With r2SCAN+U+rVV10, we obtain for CuS<sub>4</sub>O<sub>13</sub> [P-1] a density of 2.85 g/cm³ and an energy above competing phases of 6 meV/atom.